PBEsol gives a (100) film of Pd8Ag (about 8 Å thick ({110} on the underlying cubic axes), with Au for the outermost Pd) an average DOS within approximately ±0.2 eV of the Fermi level of 1.050 states/eV per atom.

PBEsol gives a (110) slab of TaNiAl2 (space group P4/mmm) (thickness t = 8.0 Å) an average DOS within approximately ±0.2 eV of the Fermi level of 0.508 states/eV per atom.